First-principles data

Within r2SCAN molecular dynamics, the recoil ejection of TiO2 from the surface of initially bare TiN(100), with N replaced by O at 2.8 per nm² (kick along the outward normal to the group TiO2 as a whole with ligands that it shared with its neighbours, which has 3 Ti-N and 8 O-Ti bonds to the surface and whose Ti lies 0.22 Å below the highest atom, 0.71 nm² cell at 0 K) (remark: not checked against measurements) is found to have an estimated asymptotic outward kinetic energy of TiO2 for an initial recoil energy of 16.18 eV of 0.13 eV and an estimated asymptotic outward kinetic energy of TiO2 for an initial recoil energy of 23.2 eV of 8.24 eV.